crystal & symmetry & theory & net magnetic moment μ [μ_B/atom] \\
\hline
CoNiCu & Imm2 & DFT (LDA) & 0.72 \\
S$_4$SnV & P-3m1 & RPBE & 0.17 \\
HfCrN2 & P-3m1 & DFT-PBE & 0.60 \\
CoPt2Ni2 & R3m & DFT-r2SCAN & 0.81 \\